intermetallic BaMgAl (I4/mmm), uniaxial strain ε = -2% along [110] by HSE06 hybrid DFT => volume per atom 31.9 Å³/atom
CaSn3Se4 (calcium tin selenide) (Pm-3m) by PBE0-1/3 (remark: doubtful: the run may have ended in a false, metastable or unconverged electronic or spin state) => theoretical E_gap 0.88 eV